Compound	Space group	Case	Method	Result
BiTe	P4/mmm	-	r2SCAN+D3(BJ)	theoretical bandgap energy 0.00 eV
Mn₂Ir	C2/m	-	PET-OMat-S (machine-learned potential)	lowest optical-branch frequency at the BZ center (negative for an imaginary mode) 106.1 cm⁻¹
NaYSSe	R3m	+4.5% shear strain between [0001] and [1-100]	SevenNet-l3i5 (machine-learned potential)	strain energy per atom 2.786 meV per atom; stress in shear 0.828 GPa
VRuPdSi₃	Pmm2	on the lattice of VRuCoSi3	rev-vdW-DF2	electronic DOS in a window of about ±0.2 eV centered on the Fermi energy 0.442 states/eV per atom